When LiNbO3-type ZnGeO3 [R3c] is calculated with DFT-HSE06, the calculated minimum direct energy gap is 3.71 eV and the theoretical density is 6.53 g/cm³. When the strontium lead oxide Sr2PbO4 [Pbam] (element: O, temperature: 1200, vacancies: 2) is calculated with PET-MAD corrected by r2SCAN, by classical dynamics, the logarithm of the oxygen ion conductivity (or its upper limit) at 1200 K with 2% vacancies on the oxygen sublattice is -1.54 log₁₀ of S/cm and the O diffusion activation energy Ea (2% of O sites vacant, MD with a DFT-corrected MLIP) is 0.82 eV. We ran G0W0 with spin-orbit coupling on valentinite (Sb2O3) and found that its calculated band gap Eg is 3.49 eV. Experimentally, it has an optical gap of 3.3 eV (orthorhombic). When La3BiO [Pm-3m] is calculated with r2SCAN+rVV10, the elastic shear modulus is 29 GPa and the Young's modulus E is 76 GPa. When the (210) facet of iron nickel phosphide FeNiP [Pnma] is calculated with DFT-r2SCAN, the r²SCAN adsorption energy of F is -0.29 eV. When the Rh-Au-Al compound Rh3Au2Al4 [I4/mmm] is calculated with DFT-r2SCAN, the formation enthalpy is -0.86 eV atom⁻¹. We ran DFT-HSE06 on SrGd11Cu3ZrO24 [P1] (remark: the magnetic order is undecided) and found that its maximum local magnetic moment is 6.87 Bohr magnetons, its saturation magnetisation μ_0M_s is 0.15 T and its energy of the lowest non-ferromagnetic order relative to the ferromagnetic state is -1.8 meV per magnetic atom. We ran DFT (LDA) on the (001) facet of samarium ruthenium silicide SmRu2Si2 [I4/mmm] and found that its WF is 2.66 eV.